{"formula": "Ga4Pt4MgCaBa2", "sg": "C2/m", "xc": "PBEsol", "mass density [g/cm³]": 8.832, "mean NN distance [Å]": 2.764, "unit-cell parameter a [Å]": 16.99, "cell parameter along the b axis [Å]": 4.455, "lattice constant c [Å]": 7.792, "conventional-cell β [°]": 116.9}
{"formula": "MoV2", "sg": "I4/mmm", "case": "(1 1 0) surface plane, 8.5 Å film", "xc": "HSE06", "vacuum work function [eV]": 4.8}
{"formula": "In2PdPtBa", "sg": "P4/nmm", "case": "(1 0 0) surface plane, 9.5 Å film", "xc": "HSE06", "theoretical band gap [eV]": 0.0}
{"formula": "Zr2HfN3", "sg": "P-6m2", "case": "neutral hafnium vacancy (V_{Hf}), 48-atom cell", "xc": "PBEsol", "near-Fermi-level density of states (DOS, window half-width ≈ 0.4 eV) [states/eV per atom]": 0.260}
{"formula": "Ga5InP4As2", "sg": "C222", "case": "zinc on the gallium site (Zn_{Ga}) (site 1 of 3), 1 in 10", "xc": "r2SCAN+D3(BJ)", "energy of substitution [eV]": 0.9}
{"formula": "In3Pd2Y3", "sg": "P31m", "case": "neutral antisite yttrium on the indium sublattice (Y_{In}), 24-atom cell", "xc": "PBEsol", "near-Fermi-level density of states (DOS, window half-width ≈ 0.4 eV) [states/eV per atom]": 0.598}
{"formula": "RuAsSe", "sg": "P21/c", "case": "(001) surface, 11.3 Å film", "xc": "HSE06", "remark": "doubtful", "vacuum work function [eV]": 5.0}
{"formula": "AgTl2Rb3O2S", "sg": "P-4m2", "xc": "MACE-MPA-0 (machine-learned potential)", "remark": "doubtful: the cell and its end members may not have kept one structure", "excess enthalpy over a mechanical mixture of P4/mmm Rb5AgO2S and P4/mmm Tl5AgO2S [meV/atom]": -21.23}
{"formula": "AuCs2H5", "sg": "I4mm", "xc": "HSE06", "volume [Å^3/atom]": 24}
{"formula": "Sb10Se3", "sg": "R-3m", "case": "neutral antimony vacancy (V_{Sb}) (site 2 of 5), 52-atom cell, Sb-rich", "xc": "MS1", "remark": "doubtful: it includes the strain energy of another functional's geometry", "defect formation enthalpy ΔH_f [eV]": 1.5}
{"formula": "Pd6ZrLa", "sg": "P4/mmm", "case": "neutral palladium vacancy (V_{Pd}) (next to 4 La and 8 Pd), 32-atom cell, from the pure elements", "xc": "HSE06", "remark": "doubtful: it includes the strain energy of another functional's geometry", "defect formation enthalpy ΔH_f [eV]": 1.6}
{"formula": "ordered Hf0.5Ti1.5SiC3", "sg": "P3m1", "case": "neutral carbon vacancy (V_{C}) (site 4 of 6), 48-atom cell", "xc": "PBEsol", "remark": "doubtful", "theoretical largest eigenvalue gap in the neighborhood of the Fermi level [eV]": 0.327}